Task: estimate the ωB97M(2)//PBE0-D3(BJ) result for gaseous FeBr (remark: a ground state's spin is unsure).
Answer: energy of the sextet relative to the quartet 1.2 kJ/mol

Task: estimate the ωB97M-V//PBE0-D3(BJ) result for gaseous RuF (remark: spin-orbit coupling is treated only roughly).
Answer: energy of the sextet relative to the quartet 54.6 kJ/mol and E(BS doublet) − E(quartet) 57.1 kJ mol⁻¹